According to RPBE ΔSCF on r2SCAN+rVV10 geometries, a surface Ir atom (bonded to 9 Ir, and to Se of the adsorbate; 1.2 Å below the adsorbate-free surface's top heavy atom) beside intact adsorbed H2Se on Ir(111) with a quarter monolayer of O adsorbed at fcc hollows in a (2×2) pattern (θ = 0.98 nm⁻²) (remark: its lab check passed, but had no case like this) has an Ir 4f7/2 binding energy (referenced to the Fermi level, calibrated to one measured line) of 60.48 eV and an E$_B$(Ir 4f7/2) − E$_B$(substrate Ir 4f7/2) of -0.33 eV.